When substitutional B on the Zn site in rhombohedral ZnInGaO₄ (IGZO) (space group R3m) (ordered approximant, net defect charge +1 e) is calculated with GGA-PBEsol (remark: its small supercell probably lowers the symmetry), the minimum principal value of the onsite force-constant tensor Φii of the boron atom is 18.7 eV/Å², the on-site force constant of B along the intermediate principal axis is 18.7 eV/Å² and the B self-force constant along the stiffest principal axis is 20.2 eV/Å². We ran r²SCAN on B at an interstitial site in 4H-carborundum (space group P6₃mc) (4H phase, in the +1 charge state) and found that its minimum principal value of the onsite force-constant tensor Φii of the boron atom is 11.5 eV/Å², its on-site force constant of B along the intermediate principal axis is 12.4 eV/Å² and its B self-force constant along the stiffest principal axis is 12.4 eV/Å².